gaseous TaMe3 (name: trimethyltantalum) was studied in ωB97M-V//ωB97X-D3(BJ) (remark: not checked against measurements; a ground state's spin is unsure), where its vertical detachment energy (VDE) of the anion equals 0.49 eV. gaseous PH(NH2) (name: amidohydridophosphorus) was studied in PBE0-D3(BJ)//ωB97X-D3(BJ) (remark: not checked against measurements), where its vertical detachment energy (VDE) of the anion equals 0.88 eV.